With r2SCAN+rVV10, we obtain for the band of the rock of CH3 bonded to O (4 modes per cell) at the reacting site after the step O-H* + Si(nPr)(OMe)3 → O-Si(nPr)(OMe)2* + MeOH on low-cristobalite SiO₂(101) (single-silanol coverage: 4.9 nm⁻²) (1.6 nm² per periodic cell) (remark: such values missed their lab check in r2SCAN+rVV10; the product may have lower forms) a lowest harmonic frequency in the band of 1173 cm-1 and an ω_harm (highest mode of the band) of 1209 cm-1.